DFT results

PbMnO2 [R-3m, No. 166] / PBE+U / unit-cell edge length a: 3.411 angstrom / unit-cell edge length c: 17.32 angstrom
NiCuSn [Imma], at 4.5 GPa / DFT (r2SCAN) / unit-cell edge length a: 4.765 angstrom / lattice constant b: 4.975 angstrom / unit-cell edge length c: 7.057 angstrom / mass per unit volume: 9.566 g/cm3 / ⟨dNN⟩: 2.558 angstrom / average nearest-neighbor distance at the 16-coordinate Sn site: 2.911 angstrom
Cd7STe6 [R3m], +0.5% biaxial strain in the (0001) plane / hybrid DFT (HSE06) / unit-cell edge length a: 4.596 angstrom / unit-cell edge length c: 78.17 angstrom / mass per unit volume: 5.521 g/cm3 / ⟨dNN⟩: 2.781 angstrom / distance from sulfur to the closest atom in its first coordination shell: 2.553 angstrom / distance from S to its farthest first-shell neighbor: 2.722 angstrom
Sc3S2 [R-3m, No. 166] / DFT (r2SCAN) / unit-cell edge length a: 3.596 angstrom / unit-cell edge length c: 26.36 angstrom / mass per unit volume: 3.358 g/cm3 / ⟨dNN⟩: 2.593 angstrom / distance from scandium to the closest atom in its first coordination shell: 2.586 angstrom / distance from Sc to its farthest first-shell neighbor: 2.603 angstrom